Simulation summary

crystal & system & method & remark & transition level above valence band of In0.5Ga0.5As (+1/-1) [eV] \\
\hline
As vacancy close to the interface between Al2O3 and the As-terminated In0.5Ga0.5As(001) surface & 9.7 Å into the In0.5Ga0.5As from interface 1, the upper As-terminated (001) face of In0.5Ga0.5As against Al2O3, site bonded to 2 Ga + 2 In & TASK & one site in one model; not converged with the cell's size; the same calculation in HSE06 missed its lab check & 0.63 \\